Simulation summary

DFT-LDA run on In₄Ga₃P₆As (space group Imm2, #44), point defect V_P[0] (site 3 of 6), pure-element reservoirs, 28-atom supercell (remark: doubtful: it includes the strain energy of another functional's geometry) finished: E_f = 2.54 eV
DFT (r2SCAN) run on Gd2ZnO4 (space group C2/m), neutral O vacancy (site 3 of 4), 28-atom cell, from the pure elements finished: E_f = 4.60 eV